InTaF₆ (#148) | PBEsol (remark: doubtful) | density 3.816 g/cm³ | lattice constant a 6.090 Å | lattice constant c 16.65 Å
SrLaVO₄ (#65) | r2SCAN | density 5.994 g/cm³ | mean distance to the nearest neighbour 2.114 Å | lattice constant a 5.463 Å | lattice constant b 12.57 Å | lattice constant c 5.511 Å
V2PtNi3 (P4/mmm) | PBEsol | density 10.93 g/cm³ | mean distance to the nearest neighbour 2.534 Å | lattice constant a 2.565 Å | lattice constant c 10.93 Å | mean distance from the Pt site to its 12 nearest neighbours 2.617 Å
ScRhInAl4 (P4/mmm) | r2SCAN | density 4.951 g/cm³ | mean distance to the nearest neighbour 2.649 Å | lattice constant a 4.268 Å | lattice constant c 6.822 Å | mean distance from the In site to its 12 nearest neighbours 2.991 Å
Sr₄Ga₆O₁₂S (#217), (001) plane strained biaxially by +2.25% | r2SCAN | density 3.789 g/cm³ | mean distance to the nearest neighbour 1.997 Å | shortest distance from O to its first shell of neighbours 1.841 Å | longest distance from O to its first shell of neighbours 1.850 Å | strain normal to the (001) plane -3.318 %
Hf₃Pt₂S₇Se₃ (#156) | HSE06+D3 | density 7.005 g/cm³ | mean distance to the nearest neighbour 2.502 Å | lattice constant a 3.614 Å | lattice constant c 29.07 Å | mean distance from the Hf site to its 6 nearest neighbours 2.566 Å
Cr₇S₈ (#12) | PBEsol (remark: not the ground state) | density 4.857 g/cm³ | mean distance to the nearest neighbour 2.325 Å | lattice constant a 10.78 Å | lattice constant b 6.749 Å | lattice constant c 7.890 Å | β of the conventional cell 132.4 ° [experiment: Cr7S8 (phase not stated): density 4.303 g/cm³ (x-ray)]
Y2ScInP4 (I-4m2) | r2SCAN | density 4.424 g/cm³ | mean distance to the nearest neighbour 2.739 Å | lattice constant a 5.586 Å | lattice constant c 11.10 Å | mean distance from the P site to its 6 nearest neighbours 2.788 Å